First-principles data

NaAgF2 (space group Pmma) was studied in r2SCAN, where its hole effective mass m$_{h}$* harmonically averaged over directions equals 2.039 m0.
Al5GaN5As (space group P1) (+2.4% biaxial strain in the (001) plane, other dimensions held) was studied in r2SCAN, where its hole effective mass m$_{h}$* harmonically averaged over directions equals 0.751 m0, its energy relative to the unstrained structure equals 16.72 meV per atom and its half-trace of the in-plane stress tensor (compression negative) equals 8.742 GPa.
Ga$_{4}$AlP$_{3}$As$_{2}$ (space group Imm2, no. 44) was studied in r2SCAN, where its hole effective mass m$_{h}$* harmonically averaged over directions equals 0.308 m0, its polycrystalline shear modulus in the Voigt-Reuss-Hill approximation equals 52.63 GPa, its aggregate Young's modulus Y (VRH) equals 130.1 GPa, its Poisson's ratio ν$_{H}$ in the Hill approximation equals 0.236 and its empirically predicted hardness H$_{V}$ equals 7.946 GPa.
Ga$_{2}$Te$_{2}$S$_{3}$ (space group C2/m, no. 12) was studied in r2SCAN+rVV10 (remark: doubtful), where its hole effective mass m$_{h}$* harmonically averaged over directions equals 0.226 m0.
NaSr$_{2}$Pb$_{2}$B$_{3}$N$_{6}$ (space group Fmmm, no. 69) was studied in rev-vdW-DF2 (remark: doubtful), where its hole effective mass m$_{h}$* harmonically averaged over directions equals 0.561 m0.
C$_{16}$H$_{48}$Ge$_{4}$Al$_{2}$P$_{2}$ (space group P$\bar{1}$, no. 2) was studied in HSE06+D3 (remark: doubtful), where its hole effective mass m$_{h}$* harmonically averaged over directions equals 3.636 m0.
Within mTASK, Rb$_{2}$SiAsP (space group Ima2, no. 46) is found to have a hole effective mass m$_{h}$* harmonically averaged over directions of 1.075 m0.
Within SCAN, a 2D form of C$_{3}$NH$_{5}$Cl (remark: doubtful) is found to have a hole effective mass m$_{h}$* harmonically averaged over directions of 2.818 m0.
MgCu$_{2}$SiSSe$_{3}$ (space group Cm, no. 8) (+0.8% biaxial strain in the (001) plane) was studied in r2SCAN, where its hole effective mass m$_{h}$* harmonically averaged over directions equals 0.517 m0, its energy relative to the unstrained structure equals 0.699 meV per atom and its half-trace of the in-plane stress tensor (compression negative) equals 0.657 GPa.
Within GLLB-SC, SiO$_{2}$ (space group P1, no. 1) (-1% uniaxial strain along [100]) (remark: doubtful) is found to have a hole effective mass m$_{h}$* harmonically averaged over directions of 5.648 m0.
Within non-SCC DFTB+LJ (tight binding), phenanthrene (C$_{14}$H$_{10}$) (at 3 GPa) is found to have a hole effective mass m$_{h}$* harmonically averaged over directions of 4.685 m0.
Cs2SiAsP (space group Ima2) was studied in PBEsol+D3, where its hole effective mass m$_{h}$* harmonically averaged over directions equals 0.746 m0.